W2Mo2GeSi7 (space group P4mm); DFT (r2SCAN); density of states within about 0.4 eV of the Fermi level 0.114 states/eV per atom
hexagonal Al5W (space group P6322), Ir incorporated on the Al sublattice (site 3 of 3), 1 in every 30 substituted; DFT-PBEsol; density of states within about 0.4 eV of the Fermi level 0.289 states/eV per atom
V3AlC2 (space group P63/mmc); SOGGA; density of states within about 0.4 eV of the Fermi level 0.487 states/eV per atom
Ti6PdBi (space group Pm-3); DFT (LDA); density of states within about 0.4 eV of the Fermi level 1.191 states/eV per atom
Y4IrIn (space group F-43m); MS-B86bl; density of states within about 0.4 eV of the Fermi level 0.824 states/eV per atom
tetragonal Ir3RuCa2Si4 (space group P-4m2), La incorporated on the Ca sublattice, 1 in every 8 substituted; vdW-DF-C09; density of states within about 0.4 eV of the Fermi level 0.459 states/eV per atom
orthorhombic Co6Fe5Mn (space group Immm), neutral Mn on the Co site (next to 6 Fe and 2 Mn), 24-atom host supercell; DFT (r2SCAN); density of states within about 0.4 eV of the Fermi level 0.340 states/eV per atom; spin polarisation near the Fermi level -18.54 %; net spin moment of the cell 58.09 μB; largest spin moment on one atom 3.412 μB
tetragonal InAgPt6 (space group P4/mmm), Ni incorporated on the Ag sublattice, 1 in every 4 substituted; HISS; density of states within about 0.4 eV of the Fermi level 0.617 states/eV per atom
orthorhombic Zr4CO (space group Pnc2), neutral Zr-site vacancy (next to 2 C and 1 O), 24-atom host supercell; hybrid DFT (HSE06); density of states within about 0.4 eV of the Fermi level 0.490 states/eV per atom
tetragonal Al6PtSr (space group P4/mmm); vdW-DF-C09; density of states within about 0.4 eV of the Fermi level 0.295 states/eV per atom
hexagonal AlTi2O (space group P63/mmc), neutral O-site vacancy, 32-atom host supercell; hybrid DFT (HSE06); density of states within about 0.4 eV of the Fermi level 0.429 states/eV per atom
orthorhombic Sn2InNi8 (space group Immm), neutral Ni-site vacancy (11-fold site), 33-atom host supercell; r²SCAN+rVV10; density of states within about 0.4 eV of the Fermi level 0.879 states/eV per atom
trigonal Al3CuY3Ge2 (space group P31m); DFT (r2SCAN); density of states within about 0.4 eV of the Fermi level 0.382 states/eV per atom
tetragonal Ni9FeZr2 (space group P4/mmm), neutral Ni-site vacancy (site 1 of 4), 48-atom host supercell; DFT (r2SCAN); density of states within about 0.4 eV of the Fermi level 0.388 states/eV per atom; spin polarisation near the Fermi level -41.03 %; net spin moment of the cell 20.51 μB; largest spin moment on one atom 3.346 μB
L10 NiFe (space group P4/mmm), Pb substituting for Ni, 1 in 16; DFT-PBEsol; density of states within about 0.4 eV of the Fermi level 0.832 states/eV per atom; spin polarisation near the Fermi level -32.42 %; largest spin moment on one atom 2.571 μB
Mo12SnPb3 (space group Fm-3); DFT-PBEsol; density of states within about 0.4 eV of the Fermi level 0.612 states/eV per atom; energy of mixing from Mo3Sn and Mo3Pb in the Pm-3n structure -0.393 meV/atom
hexagonal SnPt2Sc (space group P63/mmc), neutral Pt self-interstitial, 32-atom host supercell; HSE12s; density of states within about 0.4 eV of the Fermi level 0.316 states/eV per atom
tetragonal Al2Nb2Ti (space group P4/mbm), neutral Ti-site vacancy, 30-atom host supercell; DFT (r2SCAN); density of states within about 0.4 eV of the Fermi level 0.765 states/eV per atom
rhombohedral BiV5Zr6C2 (space group R3m), intermediate defect pair; DFT (r2SCAN) (remark: doubtful: the cells may differ in a second way, such as a distortion that only some of them made, so their differences needn't come from the stated change); density of states within about 0.4 eV of the Fermi level 1.022 states/eV per atom
tetragonal Ga2Cu2Y (space group I4/mmm), neutral Y on the Ga site, 25-atom host supercell; r²SCAN+SOC; density of states within about 0.4 eV of the Fermi level 0.467 states/eV per atom
hexagonal Zn3Ir2Ti3 (space group P-62m), neutral Zn self-interstitial, 24-atom host supercell; DFT-PBEsol; density of states within about 0.4 eV of the Fermi level 0.570 states/eV per atom
tetragonal Al10Cu4Ru (space group I4/mmm), Ge incorporated on the Al sublattice (site 1 of 3), 1 in every 20 substituted; vdW-DF2; density of states within about 0.4 eV of the Fermi level 0.366 states/eV per atom
tetragonal BiSn4Ga2As (space group I-4); hybrid DFT (HSE06); density of states within about 0.4 eV of the Fermi level 0.053 states/eV per atom; energy of mixing from GaSn2Bi and GaSn2As in the I-42d structure 12.90 meV/atom
PtCoO2 (space group R-3m), P substituting for O, 1 in 14; DFT (r2SCAN); density of states within about 0.4 eV of the Fermi level 0.350 states/eV per atom
Y3Cu7Zn2 (space group C2/m), Sc substituting for Y (16-fold site), 1 in 9; vdW-DF3-opt1; density of states within about 0.4 eV of the Fermi level 0.590 states/eV per atom
orthorhombic Ca2SrAs2P (space group Amm2); DFT-PBEsol; density of states within about 0.4 eV of the Fermi level 0.099 states/eV per atom; energy of mixing from Ca3As2P and Sr3As2P in the P-62m structure 12.15 meV/atom
hexagonal Ni2Si (space group P-62m), In incorporated on the Si sublattice (11-fold site), 1 in every 9 substituted; vdW-DF-cx (remark: doubtful: the average over energy may be far from the value at the Fermi level itself, and can even change the other way); density of states within about 0.4 eV of the Fermi level 0.402 states/eV per atom
trigonal AlTa2Ti2C3 (space group P3m1); TASK; density of states within about 0.4 eV of the Fermi level 0.256 states/eV per atom
monoclinic AgRhMg6 (space group C2/m); hybrid DFT (HSE06); density of states within about 0.4 eV of the Fermi level 0.281 states/eV per atom
hexagonal GaMnTiC (space group P-6m2); DFT (LDA); density of states within about 0.4 eV of the Fermi level 0.639 states/eV per atom; spin polarisation near the Fermi level -9.04 %; largest spin moment on one atom 1.726 μB
hexagonal ZnTi3N (space group P63/mmc), neutral Ti-site vacancy, 30-atom host supercell; DFT-PBEsol; density of states within about 0.4 eV of the Fermi level 0.632 states/eV per atom
monoclinic Al2PtMo4Nb (space group Pm); vdW-DF3-opt1; density of states within about 0.4 eV of the Fermi level 0.659 states/eV per atom